{"formula": "rhombohedral AgSn2", "sg": "R-3m, no. 166", "xc": "DFT-PBE", "volume [Å³/atom]": 24}